Simulation summary

Crystal  Space group  Case  Functional  Remark  Result
Si(001)/Si2N2O system  -  Si dangling bond (backed by three Si, a centre of the Pb family) near the interface, 0.8 Å into the Si from interface 1, total charge 0, reaction: Si• + HF → Si-F + H  RPBE  one path at one site in one model; the released atom ends up bonded, not free; an end point may not be fully relaxed; the path dips below its start; not checked against measurements  energy barrier from the initial state to the transition state 0.75 eV; reaction energy -0.77 eV
monoclinic HfO2  P21/c  W on Hf's site, charge 0, spin 1, about C1 symmetry, nucleus: O with 2 Hf at 2.04 to 2.11 Å and 1 W at 2.06 Å, 2.06 Å from the atom with the most spin  DD-PBE0 on HSE06 geometries  -  isotropic ¹⁷O HFCC 2.11 MHz; oxygen-17 anisotropic hyperfine constant b, defined by A∥ = a + 2b -3.13 MHz; ¹⁷O quadrupolar coupling constant CQ -2.88 MHz; N↑ − N↓ in the atom's Voronoi cell 0.087 electrons
gaseous WOS2⁺  -  doublet, rearranged, cation of: oxodisulfidotungsten  ωB97X-D3(BJ)  -  harmonic normal-mode frequency no. 1 of 6 counted from the lowest 205 cm^-1; harmonic normal-mode frequency no. 2 of 6 counted from the lowest 214 cm^-1; harmonic normal-mode frequency no. 3 of 6 counted from the lowest 378 cm^-1; harmonic normal-mode frequency no. 4 of 6 counted from the lowest 413 cm^-1; harmonic normal-mode frequency no. 5 of 6 counted from the lowest 583 cm^-1; harmonic normal-mode frequency no. 6 of 6 counted from the lowest 1110 cm^-1
gas-phase reaction PH2(NEtMe) → PH3 + MeN=CHMe  -  -  transition-state theory on PBE0-D3(BJ)  not checked against measurements  log10 of the HPL rate constant k∞ in s⁻¹ at 200 °C -22.5; log10 of the HPL rate constant k∞ in s⁻¹ at 300 °C -16.3; log10 of the HPL rate constant k∞ in s⁻¹ at 400 °C -11.8
near-interface N dangling bond back-bonded to three Ga for Si<sub>3</sub>N<sub>4</sub> on polar GaN faces  -  0.8 Å into the GaN from interface 2, the N face, (000-1), of GaN against Si3N4, total charge 0, reaction: N-H + H′2 → N-H′ + HH′  r²SCAN+rVV10  one path at one site in one model; more than one step, with one saddle converged; not checked against measurements  energy barrier from the initial state to the transition state 1.74 eV; reverse energy barrier 1.74 eV
wurtzite AlN  P63mc  interstitial C, charge +3, spin 1/2, about C3v symmetry, nucleus: Al with 4 N at 1.86 to 2.01 Å, 2.45 Å from the atom with the most spin, mean of 3 alike  HSE06  this charge is never the stable one; a lower, rearranged state exists; the isotropic part lacks core polarization  smallest-magnitude principal value of the ²⁷Al hyperfine tensor 19.8 MHz; intermediate-magnitude principal component of A(²⁷Al) 21.4 MHz; principal ²⁷Al hyperfine coupling of largest magnitude 22.6 MHz
amorphous 4:1:1 indium-gallium-zinc oxide  -  In atom (bonded to 6 O; 3.64 Å from the defect) at an O vacancy holding one H (charge +1; as H on metal; the missing O was bonded to 3 In and 1 Zn; nearest metals Zn at 1.9 Å, In at 2.1 Å, In at 2.2 Å, In at 2.4 Å and In at 3.6 Å)  r2SCAN  not checked against measurements; a learned potential made the glass; without the cell's charged background, about 0.2 eV higher per unit of positive charge; with the core hole its sign may differ  In 1s binding energy shift without final-state effects, relative to the In average in the defect-free film -0.10 eV; In 1s BE shift (initial state only, same atom, defective minus pristine) 0.04 eV
diamond cubic Si  -  point defect Si_i, charge +1, spin 1/2, about C3v symmetry, nucleus: Si with 4 Si at 2.35 to 2.39 Å, 5.19 Å from the atom with the most spin  DD-PBE0 on HSE06 geometries  this charge is never the stable one  N↑ − N↓ in the atom's Voronoi cell 0.015 electrons
clean Ge(001)-2×1  -  reaction As (adatom) + Ge (top layer) → As (top layer) + Ge (adatom) (an adatom's exchange into the top layer), 2.56 nm² cell  r²SCAN+rVV10  not checked against measurements  activation energy 0.97 eV; barrier for the reverse reaction 1.00 eV
gaseous RhCp(thf)  -  name: (cyclopentadienyl)(tetrahydrofuran)rhodium  ωB97M-V//ωB97X-D3(BJ)  a ground state's spin is unsure  Rh(5s) character of the attached electron's orbital after anion fragmentation 84 %; fraction of the fragmented anion's excess-electron orbital lying outside the occupied free-atom shells 11 %; r.m.s. radius of the captured electron's orbital in the anion after dissociation 2.4 Å
clean a-InGaZnO4 slab  -  C atom (in C5HF6O2; bonded to H and 2 C) of reacted hexafluoroacetylacetone (enol) (split into C5HF6O2 (on In and Zn) and H (on O)), coverage 0.86 per nm²  HSE06 ΔSCF on r²SCAN+rVV10 geometries  its lab check passed, but had no case like this; one small patch, and a learned potential made the glass; other products may be lower  C 1s core-level binding energy (CLBE, from the surface's pre-adsorption vacuum level, aligned to one measured peak) 291.10 eV
(0001) face of beta-Si3N4 carrying 6.0 NH2 and 6.0 NH groups per square nanometer  -  etch step (*N)2(*NH)Si(OH) + HF(g) + H2O(g) → (*N)2SiF(OH)···*NH2 + H2O(g) (HF adding across the Si-N back bond (to *NH), with H2O as the proton's relay), 1.50 nm² cell  RPBE//r²SCAN+rVV10  not checked against measurements  total adsorption energy of the two co-adsorbed reactants (negative for exothermic adsorption) -0.66 eV; net energy change from isolated reactants to isolated products 1.16 eV; E(separated products) − E(separated reactants) at the best site found 0.99 eV; ΔE (separated reactants → adsorbed products) 0.85 eV
gas-phase dissociation ZrCp2⁺ → ZrCp⁺ + Cp  -  -  ωB97M-V//ωB97X-D3(BJ)  not checked against measurements  ΔE_diss(0 K) 5.07 eV
O-precovered Ru(0001) (0.25 ML, hcp sites, 2×2)  -  surface Ru atom (bonded to H, O and 9 Ru, and to C of the adsorbate; 1.1 Å below the adsorbate-free surface's top heavy atom) beside the adsorbed product of the step Ru(EtCp)2 → C14H17Ru* + H* (Ru(EtCp)2 dissociates at a C-H bond of an ethyl's CH3), coverage 0.99 per nm²  r²SCAN+rVV10  the product may have lower forms  interatomic distance between bonded Ru and H atoms 1.95 Å; interatomic distance between bonded Ru and O atoms 2.05 Å; shortest Ru-Ru bond distance 2.54 Å; Ru-Ru bond length (max) 2.85 Å; Ru(surface)-C(adsorbate) bond distance 2.53 Å
Mo3Si  Pm-3n  random distribution of Mo on the Si sublattice, 6.2 per 100 lattice sites, or 25% of the Si sites  PBEsol  -  rms displacement u_rms of atoms from their lattice sites 0.03 Å; largest principal strain against the perfect crystal at equal volume (in any cell, uncertain by up to 2 points) 0.1 %
Hf(NEt2)4 adsorbed on amorphous SiO2 with 4.1 Si-CH3 per nm²  -  coverage 0.34 per nm², intact  r²SCAN+rVV10  one small patch, and a learned potential made the glass  net atoms-in-molecules (Bader) charge on the adsorbate 0.01 e; shift in the local vacuum level above the surface upon adsorption 0.09 eV
bare Mo(110)  -  reaction Mo(NtBu)2(NMe2)2 → Mo(NtBu)2(NMe2)* + NMe2* (Mo(NtBu)2(NMe2)2 = bis(tert-butylimido)bis(dimethylamido)molybdenum) at a full inhibitor layer of butanethiol (bound by BuSH → C4H9S* + ½ H2; 5.9 per nm²), less one molecule per cell,, 1.54 nm² cell, gas at 10 Pa  transition-state theory on optB88-vdW//r²SCAN+rVV10  not checked against measurements; a structure isn't fully relaxed; a surface atom is drawn up, over an unknown barrier; from a constrained structure, not a true saddle; its electronic state is in doubt; with estimated vibrations  kB T² d ln k/dT for the reaction from the adsorbed state at 250 °C 5.99 eV; base-10 logarithm of the unimolecular rate constant from the adsorbed state in s⁻¹ at 250 °C -49.2; log10 of the reaction probability per surface collision at 250 °C -60.1
Cu self-adatom at a close-packed step on Cu(100), W impurities filling alternate edge positions  -  -  PBEsol  the same calculation in r2SCAN+rVV10 missed its lab check on metal adatoms; the added element's arrangement is assumed  adsorption energy at the base of the step, with respect to an isolated atom (negative means binding) -3.949 eV
zinc blende GaAs  -  point defect S_As, charge +1, atom: Ga with 3 As at 2.44 Å and 1 S at 2.49 Å, 2.5 Å from the defect  r²SCAN ΔSCF  such values missed their lab check, which had only other elements; one k-point can split like atoms by about 0.3 eV  Ga 2p core-level binding energy shift from the defect-free crystal 0.63 eV; Ga 2p initial-state CLS vs. defect-free bulk 0.55 eV; ΔEB(Ga 2p) due to final-state effects (vs. the pristine host) 0.08 eV
lone potassium atom on a free-standing one-layer 1T-TiS2 membrane with two S vacancies, one in each face and as near each other as possible  -  -  rev-vdW-DF2 on r²SCAN+rVV10 geometries  the same calculation in r2SCAN+rVV10 missed its lab check; the empty opening is metastable; a site away from the opening is lower  depth of the deepest binding site below the free-atom energy (positive if bound) 2.80 eV; energy of the lowest-energy site referenced to the adatom on the pristine sheet 0.41 eV
unimolecular decomposition of AsCl2(SH)(g) to AsCl(SH)(g) and Cl(g)  -  -  ωB97M-V//ωB97X-D3(BJ)  not checked against measurements  BDE(0 K) 3.13 eV
the gas-phase reaction SiMe3(OiPr) → SiMe3(OH) + propene  -  -  ωB97M-V//PBE0-D3(BJ)  not checked against measurements  ΔH(298 K) of reaction 62.6 kJ/mol; G(products) − G(reactants) at 298 K and 1 bar 9 kJ/mol; G(products) − G(reactants) at 500 K and 1 bar -31 kJ/mol; G(products) − G(reactants) at 700 K and 1 bar -70 kJ/mol
perovskite polymorph of KTaO3  -  (001) film at +3% biaxial strain, space group Amm2  DD-PBE0 on r²SCAN+rVV10 geometries  not checked against measurements  calculated bandgap 4.36 eV
pseudomorphic Zn/Fe(100)  -  -  rev-vdW-DF2  the same calculation in r2SCAN+rVV10 missed its lab check on wetting; the program warned about an electronic state  energy of the substrate-capped first monolayer relative to the uncapped overlayer, per film atom 1.11 eV
reaction Ni(tmeda)Cl2* → Ni(CH3N(CH2)CH2CH2N(CH3)CH3)Cl2* + H* on Ni/Si-terminated NiSi(111)  -  tmeda: tetramethylethylenediamine  harmonic transition-state theory on rev-vdW-DF2  this method missed its lab check on barriers; it probably has a faster way to split  200 °C forward rate constant, log10(k/s⁻¹) -3.7; 300 °C forward rate constant, log10(k/s⁻¹) -1.0; 400 °C forward rate constant, log10(k/s⁻¹) 1.0; log10(k_rev/s⁻¹) at 300 °C, per site at unit coverages -15.8; log10 of the reaction probability per incident gas molecule at 300 °C 0.0
gaseous OsOCl3⁻  -  singlet, anion of: trichlorooxoosmium  ωB97X-D3(BJ)  -  Hirshfeld charge q(Os) 0.29 e; Hirshfeld charge q(O) -0.32 e; Hirshfeld charge on each Cl atom -0.33 e
a-InGaO (In:Ga = 1:5)  -  Ga atom (neighbours O at 1.81, 1.86, 1.88 and 1.89 Å; nearest metal Ga at 3.04 Å; 4.7 Å from the defect) at an O vacancy (charge +1; the missing O was bonded to 3 Ga; nearest metals Ga at 1.5 Å, Ga at 2.4 Å, Ga at 2.7 Å, Ga at 2.8 Å and Ga at 3.1 Å)  r2SCAN  not checked against measurements; a learned potential made the glass; it may ionize in a larger cell; this method's Ga and In couplings were 30 to 70% too small in two measured radicals; the isotropic part lacks core polarization; this form is never the stable one in HSE06  ⁶⁹Ga Fermi-contact hyperfine constant 212 MHz; principal value of A(⁶⁹Ga) with the smallest magnitude 208 MHz; intermediate-magnitude principal value of the ⁶⁹Ga hyperfine tensor 209 MHz; largest-magnitude principal value of the ⁶⁹Ga hyperfine tensor 220 MHz
Cl solute atom at a CSL interface of Mo(110) and Ru(0001)  -  one solute atom per 1.05 nm², matched at 15:16 surface cells, rotated by 24.7°, Ru strained by 3% and 0.9%  PBEsol  the same calculation in r2SCAN missed its lab check; an idealized interface, with no sites tried inside the Ru  effect of solute on work of separation, per solute atom, Rice-Wang (positive = cohesion-enhancing, negative = embrittling), Mo-side fracture surface carrying the solute -4.55 eV
Rh/Ti/Rh via interface, fcc Rh(111) on both sides, with 2 atomic planes of hcp Ti(0001)  -  listed from the bottom up, matched at 16:13:16 surface cells, strained by up to 1%, each crystal's close-packed rows turned from the last one's by 14° then 14°, the two leads twinned  r2SCAN  an idealized interface; a lower structure may exist  interlayer spacing at the bottom Rh/Ti interface 2.11 Å; shortest Rh–Ti distance across the interface between the lower Rh and the Ti layer 2.29 Å
polar o-ZrO2 with 6.25% of the cations replaced by In and 1.56% of the O sites left vacant as compensation  -  (001) film at +2% biaxial strain, one quasi-random Zr30In2O63 cell, single domain, axis 1 the long one and 3 along the polarization as counted from fluorite  r²SCAN+rVV10  not checked against measurements  C11 248 GPa; C22 351 GPa; C33 346 GPa; C23 110 GPa; C13 76 GPa; C12 78 GPa
Cl interstitial in amorphous Ga-Zn-O (Ga:Zn = 2:1)  -  at a site where it rests at charge -1 as a chloride ion, with Cl bonded to Ga at 2.26 Å, Zn at 2.55 Å, Fermi level at the conduction band minimum, against ½Cl2  HSE06  a learned potential made the glass; not checked against measurements; one site in one model; includes a lasting rearrangement of the glass  ΔEf (charge -1) -0.33 eV
Hf3Ni4Ge4  Immm  r2SCAN structure, axes a < b < c  PBEsol  -  areal ballistic conductance for transport normal to the (001) plane 0.127 ×10¹⁵ S/m²; areal ballistic conductance for transport normal to the (100) plane 0.235 ×10¹⁵ S/m²; areal ballistic conductance for transport normal to the (010) plane 0.184 ×10¹⁵ S/m²; areal ballistic conductance for transport normal to the (110) plane 0.227 ×10¹⁵ S/m²; areal ballistic conductance for transport normal to the (101) plane 0.232 ×10¹⁵ S/m²; areal ballistic conductance for transport normal to the (011) plane 0.185 ×10¹⁵ S/m²